Compound & Space group & Case & Theory & Remark & Surface energy [J/m2] & measured \\
\hline
YSc$_4$N$_5$ & C2/m & (110) face, 9.1-Å-thick slab & PET-OMat-S (machine-learned potential) & - & 2.29 & - \\
NaBiO2 & C2/c & (001) surface, 7.2 Å film & revPBE & - & 0.31 & - \\
Pt$_2$Pd$_3$ & C2/m & (100) face, 8.1-Å-thick slab & MACE-MPA-0 (machine-learned potential) & - & 1.68 & - \\
FeTi$_2$S$_2$Se$_2$ & C2/m & (010) face, 8.4-Å-thick slab & r²SCAN & doubtful & 0.85 & - \\
α-cristobalite SiO$_2$ & P4$_3$2$_1$2 & (001) face, 5.3-Å-thick slab & PBEsol & - & 2.04 & SiO2 (phase not stated): mean surface energy 0.287 J/m² (surface free energy in vacuo) \\
CuTe$_2$Br & P2$_1$/c & (010) face, 9.6-Å-thick slab & MACE-MPA-0 (machine-learned potential) & - & 0.20 & - \\
AlB$_2$N$_3$ & P3m1 & (11$\bar{2}$0) face, 6.9-Å-thick slab & PBEsol & - & 1.45 & - \\
fluorite-type NiSi$_2$ & - & (111) face, 6.2-Å-thick slab & PBEsol & - & 1.25 & - \\
zincblende CdO & - & (110) face, 14.2-Å-thick slab & LDA & - & 0.98 & CdO (Fm-3m): mean surface energy 0.5 J/m² (rough surface enthalpy from heat of dissolution of powder, heat of solution calorimetry) \\
Ni$_2$MnGa & I4/mmm & (100) face, 7.5-Å-thick slab & LDA & doubtful: it includes the strain energy of another functional's geometry & 2.34 & - \\
beta-Ga$_2$O$_3$ & - & (001) face, 22.3-Å-thick slab & rev-vdW-DF2 & doubtful: it includes the strain energy of another functional's geometry & 1.46 & - \\
InPb$_4$Te$_5$ & I4/mmm & (100) face, 9.0-Å-thick slab & PBEsol & - & 0.31 & - \\